Simulation summary

B solute at the fcc Ir Σ3 (111)[11̄0] STGB (coherent twin), solute coverage 1.3 atoms/nm² by RPBE (remark: the same calculation in r2SCAN missed its lab check; the solute's site lies off the boundary plane) -> min. E_seg, E(most stable segregation site) − E(most stable site in bulk Ir) 0.02 eV